## Ag₂Au₄CdLi₂ [C2/m]
LDA results
electronic DOS in a window of about ±0.4 eV centered on the Fermi energy: 0.266 states/eV per atom

## FePd₃(1 0 0) surface [I4/mmm], 5.8 Å thick layer
BLYP results
remark: doubtful: it includes the strain energy of another functional's geometry
surface energy γ: 1.2 J m-2

## HfZr2Ti5N4 [Pmm2], C substituting for N (next to 1 Hf and 5 Ti), 1 in 12
r²SCAN results
electronic DOS in a window of about ±0.4 eV centered on the Fermi energy: 0.487 states/eV per atom

## KLiMnCl6 [P312], neutral O interstitial, 27-atom cell
r²SCAN results
largest displacement magnitude among host-lattice atoms: 0.073 Å

## ordered Mg₀.₅Cd₀.₅S [P4̄m2]
PBEsol results
polycrystalline shear modulus in the Voigt-Reuss-Hill approximation: 17.80 GPa
E_VRH: 48.59 GPa
ΔE_mix vs. F4̄3m CdS and F4̄3m MgS: -0.248 meV/atom
ν_VRH: 0.365
longitudinal acoustic velocity (polycrystalline average): 4.865 km s⁻¹
transverse elastic wave velocity in the polycrystal: 2.245 km s⁻¹

## C₄Nb₃Ti₅ [Cm], neutral titanium vacancy defect (site 3 of 4), 24-atom supercell, referenced to the pure elements
HSE06 results
remark: doubtful: it includes the strain energy of another functional's geometry
defect formation energy: 4.5 eV

## PSi₃Te₄Y₈ [R3̄m], gadolinium-on-yttrium substitution (next to 3 Si and 3 Te), site fraction 1/16
HSE06 results
M_tot per cell: 7.028 μB
maximum atom-resolved spin moment: 7.090 μB

## YPdGa2 [Cmcm], neutral Pd-on-Y antisite, 32-atom cell, from the pure elements
PBEsol results
defect formation energy: 2.2 eV